DFT results

With r2SCAN+rVV10, we obtain for the etch step *Al + *NH2 + HF(g) + HF(g) → *Al-F + HF(g) + NH3(g) (HF turning NH2 into NH3, with a second HF as the proton's relay) on AlN(10-10) with each topmost Al capped by one NH2 and each topmost N by one H (A_cell = 0.93 nm²) (remark: the saddle covers only a later part of the step) a change in the cell's outward dipole (at the transition state, from the surface before the step) of -0.17 e Å.
Calculations on the gas-phase dissociative ionization e⁻ + WO2Et2 → WO2Et⁺ + C2H5 + 2 e⁻ with PBE0-D3(BJ)//ωB97X-D3(BJ) (remark: not checked against measurements) yield a thermochemical threshold energy at 0 K of 11.39 eV.
With RPBE//rev-vdW-DF2, we obtain for atomic O adsorbed on Si-terminated RhSi(011) (MnP structure type, axes b < a < c) (slab cell with a surface area of 1.58 nm²) (remark: not checked against measurements) a mean formation energy per adsorbate (0.6 per nm², against O2(g)) of -1.93 eV.
With transition-state theory on optB88-vdW//r2SCAN+rVV10, we obtain for tricarbonyl(trimethylenemethane)ruthenium adsorbed on a full inhibitor layer of acetic acid (bound by AcOH + OH* → C2H3O2* + H2O; 5.4 per nm²) on a-Al2O3 with an OH site density of 7.2 sites/nm² (in-plane cell area 1.11 nm²) (remark: not checked against measurements; one patch of a glass that a learned potential made; the reference layer relaxed to a lower form; the slab has a lower form; with estimated vibrations) a log10 of the rate constant of molecular desorption in s⁻¹ (150 °C) of 10.6, a log10 of the rate constant of molecular desorption in s⁻¹ (250 °C) of 11.9 and a log10 of the rate constant of molecular desorption in s⁻¹ (350 °C) of 12.8.
Calculations on a Ga atom (bonded to 4 O; 3.60 Å from the defect) at interstitial H (charge +1; as a hydroxyl; nearest metals Ga at 2.4 Å, Zn at 2.7 Å, Zn at 2.9 Å, Zn at 2.9 Å and Ga at 3.1 Å) in low-density non-crystalline InGaZnO4 (mass density 5.24 g/cm³) with LAK on r2SCAN geometries (remark: such values missed their lab check; a learned potential made the glass; the sign means little, as η is near 1) yield a quadrupole coupling C_Q of ⁷¹Ga of -10.0 MHz.
Calculations on an O atom (bonded to 2 In and 1 Ga at 1.85 to 2.11 Å) in amorphous In-Ga-Zn oxide (In:Ga:Zn = 1:2:1) (defect-free, quenched sample 1) with LAK on r2SCAN geometries (remark: such values missed their lab check; a learned potential made the glass) yield a quadrupole coupling C_Q of ¹⁷O of -4.03 MHz.
With scalar-relativistic CCSD(T), we obtain for an isolated pair of neutral F and Mg atoms (lowest electronic state found, classical scattering by the repulsive part of the potential, by centre-of-mass energy) (remark: not checked against measurements) a momentum-transfer cross section (at 100 eV) of 2.11 Å², a momentum-transfer cross section (at 300 eV) of 1.02 Å², a momentum-transfer cross section (at 1000 eV) of 0.431 Å² and a momentum-transfer cross section (at 3000 eV) of 0.169 Å².
With r2SCAN, we obtain for Al diffusing by the vacancy mechanism in titanium nitride [Fm-3m] (occupying the Ti lattice site, associated with a missing Ti atom) (remark: not checked against measurements) a solute-vacancy binding energy (positive if they attract) of 0.13 eV.
With PBEsol ΔSCF on r2SCAN geometries, we obtain for a substitutional As impurity at the Si site in 4H-silicon carbide (4H polytype, charge +1, on the Si site with 4 C at 1.88 to 1.89 Å, atom: Si with 4 C at 1.87 to 1.90 Å, 3.1 Å from the defect) (remark: such values missed their lab check; the frozen core may make Si's shifts 10 to 20% too large) a core-level Si 2p binding-energy shift (relative to the same site in the perfect crystal) of 0.44 eV and a core-level Si 2p binding-energy shift (relative to the mean over Si's sites in the perfect crystal) of 0.42 eV.
Calculations on a substitutional O impurity at a lattice site 2.3 Å beneath the (111) surface of Pd (optimized geometry has O off its nominal site) with rev-vdW-DF2 (remark: this method missed its lab check on pure metals) yield a substitution energy (O taken from gaseous H2O minus H2, Pd returned to solid Pd) of 3.17 eV and a segregation energy (from the like site 4.5 Å deep, negative if this site is favored) of -0.18 eV.
Calculations on H2O adsorbed on a full inhibitor layer of trimethoxy(propyl)silane (bound by Si(nPr)(OMe)3 + H* → SiC5H13O2* + CH4O; 1.6 per nm²) on a-Ta2O5 with an OH site density of 4.7 sites/nm² (10 Pa gas pressure, 1.27 nm² cell) with transition-state theory on HSE06-D3(BJ)//r2SCAN+rVV10 (remark: r2SCAN+rVV10 missed its lab check on layers' densities and losses; one patch of a glass that a learned potential made; the slab has a lower form) yield a log10 of the equilibrium fractional coverage by the intact molecule, ignoring reactions (250 °C) of -6.8.
Calculations on an isolated pair of neutral Y and Os atoms (lowest electronic state found, head-on collision, by centre-of-mass energy) with scalar-relativistic PBE0 (remark: not checked against measurements; lacks spin-orbit coupling, which matters here) yield a distance of closest approach (at 1 eV) of 1.718 Å, a distance of closest approach (at 3 eV) of 1.663 Å, a distance of closest approach (at 10 eV) of 1.545 Å, a distance of closest approach (at 30 eV) of 1.383 Å and a distance of closest approach (at 100 eV) of 1.160 Å.
Calculations on an m-HfO2 (-101) slab in vacuum (P21/c, 12 cation layers) (no adsorbates) with one-shot HSE06 on r2SCAN+rVV10 orbitals and geometries (remark: not checked against measurements) yield a surface energy (mean of both faces) of 1.47 J/m² and an energy relative to the bulk monoclinic (P21/c) phase of 265.0 meV per cation.
With PBE0-D3(BJ)//ωB97X-D3(BJ), we obtain for the gas-phase ion-pair formation e⁻ + Ir(OMe)3 → Ir(OMe)2⁻ + OCH3⁺ (rearranged) + e⁻ (remark: not checked against measurements) a thermochemical threshold energy at 0 K of 8.40 eV.
With r2SCAN+rVV10, we obtain for an inhibitor layer of trimethoxy(propyl)silane (bound by Si(nPr)(OMe)3 + H* → SiC5H13O2* + CH4O) on OH- and NH-terminated β-Si3N4(0001) (6.0 OH/nm², 6.0 NH/nm²) (1.50 nm² slab cell, inhibitor loading 0.7 molecules/nm²) (remark: the slab has a lower form; this layer may not form) a mean length of the Si-O bonds to the surface of 1.63 Å, a mean Bader charge of a molecule's largest adsorbed fragment of 0.88 e and a change in the cell's dipole moment from the uninhibited surface (positive if its positive end points outward) of 0.75 e Å.
With PBE0-D3(BJ)//ωB97X-D3(BJ), we obtain for F⁺ fragment ion production via e⁻ + MoO2F → MoO2 + F⁺ + 2e⁻ in the gas phase (remark: not checked against measurements) a thermochemical threshold energy at 0 K of 23.17 eV.